Formula & System & Theory & Calculated minimum direct band gap [eV] \\
\hline
Zr2SSe2Te & two-dimensional crystal, +2% in-plane biaxial strain & r²SCAN & 0.355 \\